Simulation summary

At the r²SCAN level, LiUS2 (R-3m) shows a magnetization M of 0.00 Bohr magnetons per atom.
According to r²SCAN, FeNi15Al4 (P4/mmm) has a magnetization M of 0.45 Bohr magnetons per atom.
At the r²SCAN+rVV10 level, trigonal La6Co2Pt (P-31m) shows a magnetization M of 0.00 Bohr magnetons per atom.
At the r²SCAN level, orthorhombic Sc5Ag2 (Ibam) shows a magnetization M of 0.13 Bohr magnetons per atom.
According to r²SCAN, trigonal Zr3C2 (P-3m1) has a magnetization M of 0.00 Bohr magnetons per atom.
According to r²SCAN, rhombohedral Na4PaPu3S8 (R-3m) has a magnetization M of 1.06 Bohr magnetons per atom.
According to r²SCAN, BaCePb (P4/nmm) has a magnetization M of 0.68 Bohr magnetons per atom.
At the r²SCAN+U level, LaCu3Ni4O12 (Im-3) shows a magnetization M of 0.20 Bohr magnetons per atom.